r2SCAN+rVV10 with HSE06 band edges predicts that a missing H atom in C<sub>20</sub>H<sub>4</sub>F<sub>10</sub>O<sub>6</sub> (P2<sub>1</sub>/c) (site multiplicity 4, Wyckoff letter e, coordinates 0.15 0.67 0.42) has an unpaired-electron count n<sub>unp</sub> at a net charge of +1 of 0.00, an unpaired-electron count n<sub>unp</sub> at a net charge of 0 of 1 and an unpaired-electron count n<sub>unp</sub> at a net charge of -1 of 0.00.
r2SCAN with HSE06 band edges gives Zr substituting for Y in spinel MgS<sub>4</sub>Y<sub>2</sub> (remark: further charges may be stable) an unpaired-electron count n<sub>unp</sub> at a net charge of +1 of 0.00 and an unpaired-electron count n<sub>unp</sub> at a net charge of 0 of 1.